Simulation summary

VMoSe₄ in Pmma, chlorine replacing selenium (Cl_Se) (next to 1 Mo and 2 V), 12.5% Cl substitution by PBEsol+DMFT → max. long-lived d moment (PM state) 0.459 μB, instantaneous d-shell moment (maximum over sites) 1.882 μB
(100)-oriented Cu₂Ni₃Co₂ surface in I4mm, film 6.1 angstroms in thickness by PBEsol+DMFT → max. long-lived d moment (PM state) 1.570 μB, instantaneous d-shell moment (maximum over sites) 1.847 μB, mass enhancement m*/m 3.369
Al₅Ti₂Zr in C2/m by PBEsol+DMFT → max. long-lived d moment (PM state) 0.257 μB, instantaneous d-shell moment (maximum over sites) 1.653 μB
CsRu2As2 in I4/mmm by PBEsol+DMFT → max. long-lived d moment (PM state) 0.129 μB, instantaneous d-shell moment (maximum over sites) 1.499 μB, mass enhancement m*/m 1.184
rock-salt YN in Fm-3m, Ru substituting for Y, 1 in 16 by PBEsol+DMFT → max. long-lived d moment (PM state) 0.797 μB, instantaneous d-shell moment (maximum over sites) 1.579 μB
Al₃MoTi₄ in I4/mmm by PBEsol+DMFT → max. long-lived d moment (PM state) 0.154 μB, instantaneous d-shell moment (maximum over sites) 1.674 μB, mass enhancement m*/m 1.188
Ni₂ScGe₂ in I4/mmm by PBEsol+DMFT → max. long-lived d moment (PM state) 0.084 μB, instantaneous d-shell moment (maximum over sites) 0.978 μB, mass enhancement m*/m 1.196
Fe₃Sc₂Si in P6₃/mmc, germanium replacing silicon (Ge_Si), 1 out of 6 by PBEsol+DMFT → max. long-lived d moment (PM state) 1.173 μB, instantaneous d-shell moment (maximum over sites) 2.076 μB
Fe₄Mn in Fmmm by PBEsol+DMFT → max. long-lived d moment (PM state) 1.668 μB, instantaneous d-shell moment (maximum over sites) 2.429 μB
CuNi₂Co₇ in P3m1, manganese replacing cobalt (Mn_Co) (site 5 of 7), 14.3% Mn substitution by PBEsol+DMFT → max. long-lived d moment (PM state) 0.785 μB, instantaneous d-shell moment (maximum over sites) 2.219 μB
FePS in P2₁/c by PBEsol+DMFT → max. long-lived d moment (PM state) 0.000 μB, instantaneous d-shell moment (maximum over sites) 1.570 μB
Hf2Zr3CrN6 in P-3m1 by PBEsol+DMFT → max. long-lived d moment (PM state) 2.269 μB, instantaneous d-shell moment (maximum over sites) 2.654 μB
MgMnBi2S4Br2 in C2/m, (110) surface, 11.1 Å film by PBEsol+DMFT (remark: not the ground state) → max. long-lived d moment (PM state) 4.818 μB, instantaneous d-shell moment (maximum over sites) 4.837 μB
cubic Laves phase Co₂Ti, rhenium replacing titanium (Re_Ti), 12.5% Re substitution by PBEsol+DMFT → max. long-lived d moment (PM state) 0.274 μB, instantaneous d-shell moment (maximum over sites) 1.629 μB
δ-SnAu, ruthenium replacing gold (Ru_Au), 1 out of 16 by PBEsol+DMFT → max. long-lived d moment (PM state) 0.138 μB, instantaneous d-shell moment (maximum over sites) 1.415 μB
ZnCoIr in I4mm, copper replacing cobalt (Cu_Co), 1 out of 9 by PBEsol+DMFT → max. long-lived d moment (PM state) 0.490 μB, instantaneous d-shell moment (maximum over sites) 1.493 μB
Ti3Cu4Al2 in P-3m1, (11-20) surface, 4.2 Å film by PBEsol+DMFT → max. long-lived d moment (PM state) 0.651 μB, instantaneous d-shell moment (maximum over sites) 1.777 μB, mass enhancement m*/m 1.408
Pd₃MnMg₂ in P3̄m1, neutral magnesium antisite on the manganese site (Mg_Mn), 36-atom simulation cell by PBEsol+DMFT (remark: not the ground state) → max. long-lived d moment (PM state) 3.809 μB, instantaneous d-shell moment (maximum over sites) 3.885 μB
hcp iron, silicon on a lattice site (Si_Fe), 1 out of 36 by PBEsol+DMFT → max. long-lived d moment (PM state) 0.438 μB, instantaneous d-shell moment (maximum over sites) 1.864 μB
Ni₃Fe₇, (100) slab, ~13 Å slab cut parallel to {110} of the cubic parent structure, with Mn occupying the outermost Fe sites by PBEsol+DMFT → max. long-lived d moment (PM state) 3.892 μB, instantaneous d-shell moment (maximum over sites) 3.984 μB
Ba2ScFeO6 in Fm-3m, neutral O interstitial, 40-atom cell by PBEsol+DMFT (remark: not the ground state) → max. long-lived d moment (PM state) 2.907 μB, instantaneous d-shell moment (maximum over sites) 3.165 μB
Mn₃CrTa₂ in R3̄m, vanadium replacing tantalum, 1 out of 8 by PBEsol+DMFT → max. long-lived d moment (PM state) 0.858 μB, instantaneous d-shell moment (maximum over sites) 2.193 μB
(010)-oriented RuYSi surface in Pnma, film 4.3 angstroms in thickness by PBEsol+DMFT → max. long-lived d moment (PM state) 0.036 μB, instantaneous d-shell moment (maximum over sites) 1.431 μB, mass enhancement m*/m 1.054
Co₄RuSi₅ in Cmmm by PBEsol+DMFT → max. long-lived d moment (PM state) 0.257 μB, instantaneous d-shell moment (maximum over sites) 1.382 μB, mass enhancement m*/m 1.448
ZrCo4P2 in P42/mnm by PBEsol+DMFT → max. long-lived d moment (PM state) 0.239 μB, instantaneous d-shell moment (maximum over sites) 1.415 μB
Au₂NiCo₃Mn₂N in Fmm2 by PBEsol+DMFT → max. long-lived d moment (PM state) 3.365 μB, instantaneous d-shell moment (maximum over sites) 3.571 μB
neodymium ruthenate (Nd₂Ru₂O₇) in I4₁/amd by PBEsol+DMFT → max. long-lived d moment (PM state) 1.549 μB, instantaneous d-shell moment (maximum over sites) 2.008 μB
Al₂PdFe₂B₂ in Cmmm, neutral missing boron atom (V_B), 35-atom simulation cell by PBEsol+DMFT → max. long-lived d moment (PM state) 0.707 μB, instantaneous d-shell moment (maximum over sites) 1.776 μB
Pd₃V in Pm3̄m, lutetium replacing vanadium (Lu_V), 1 out of 8 by PBEsol+DMFT → max. long-lived d moment (PM state) 1.744 μB, instantaneous d-shell moment (maximum over sites) 2.441 μB
SnVO₂ in R3̄m, indium replacing tin (In_Sn), 1 out of 7 by PBEsol+DMFT → max. long-lived d moment (PM state) 1.947 μB, instantaneous d-shell moment (maximum over sites) 2.160 μB
TiTaO4 in P2/c by PBEsol+DMFT → max. long-lived d moment (PM state) 0.834 μB, instantaneous d-shell moment (maximum over sites) 1.325 μB, mass enhancement m*/m 3.937
YMn2B2 in I4/mmm, (100) surface, 6.9 Å film by PBEsol+DMFT → max. long-lived d moment (PM state) 3.061 μB, instantaneous d-shell moment (maximum over sites) 3.317 μB